{"formula": "Nb2CuAl3", "sg": "R-3m", "xc": "r2SCAN meta-GGA", "cell volume per atom [Å³ per atom]": 15.0}
{"formula": "Ag2SnSi3As6", "sg": "P1", "xc": "DFT (PBEsol)", "ΔE_f [eV atom⁻¹]": 0.03}
{"formula": "VTaCSi", "sg": "P-3m1", "xc": "r2SCAN+SOC", "D(E) averaged from about 0.4 eV below to about 0.4 eV above E_F [states/eV per atom]": 0.404}
{"formula": "Ti4CuGa5 (110) surface", "sg": "P4/m", "case": "8.8 Å film", "xc": "DFT-LDA", "work function φ [eV]": 3.72}
{"formula": "Ti3NbGe8", "sg": "C222", "case": "point defect W_Ti (site 2 of 2), 1 in 6", "xc": "HSE06 hybrid DFT", "remark": "doubtful: it includes the strain energy of another functional's geometry", "substitution energy E_sub [eV]": 1.94}
{"formula": "Ga3AlSb4", "sg": "Pm", "case": "neutral point defect Va_Sb (site 2 of 4), 32-atom cell", "xc": "r2SCAN meta-GGA", "mean outward NN displacement Δr around the defect [Å]": -0.302, "largest displacement magnitude among host-lattice atoms [Å]": 0.865}
{"formula": "MgYRh (010) surface", "sg": "Pnma", "case": "8.1 Å film", "xc": "TM", "remark": "doubtful", "D(E) averaged from about 0.2 eV below to about 0.2 eV above E_F [states/eV per atom]": 0.573}
{"formula": "Ti3In", "sg": "Cmcm", "xc": "DFT (PBEsol)", "D(E) averaged from about 0.4 eV below to about 0.4 eV above E_F [states/eV per atom]": 1.244}
{"formula": "LaIrPd", "sg": "Imma", "xc": "DFT (PBEsol)", "θ_D from elastic constants [K]": 256.0}
{"formula": "TaNb2MoGe8", "sg": "Pm", "xc": "optB88-vdW", "D(E) averaged from about 0.4 eV below to about 0.4 eV above E_F [states/eV per atom]": 0.482}
{"formula": "AgCu2Al4", "sg": "R-3m", "xc": "HSE06 hybrid DFT", "remark": "doubtful: it includes the strain energy of another functional's geometry", "ΔE_f [eV atom⁻¹]": -0.02}
{"formula": "LiVSi2O6", "sg": "C2/c", "case": "(110) surface, 12.5 Å film", "xc": "r2SCAN meta-GGA", "ionization potential [eV]": 4.86}
{"formula": "Ni4ZnAl3", "sg": "P4/mmm", "xc": "DFT (PBEsol)", "D(E) averaged from about 0.4 eV below to about 0.4 eV above E_F [states/eV per atom]": 0.476}
{"formula": "Ta3Ti2Tl3", "sg": "Amm2", "xc": "DFT (PBEsol)", "ΔE_f [eV atom⁻¹]": 0.27}
{"formula": "D023 MgAg3", "sg": "I4/mmm", "xc": "SCAN+rVV10", "D(E) averaged from about 0.2 eV below to about 0.2 eV above E_F [states/eV per atom]": 0.236}
{"formula": "Y2Sc4Ge3O2", "sg": "I4/mmm", "case": "neutral point defect Va_Ge (8-fold site), 33-atom cell", "xc": "HSE06 hybrid DFT", "D(E) averaged from about 0.4 eV below to about 0.4 eV above E_F [states/eV per atom]": 0.509}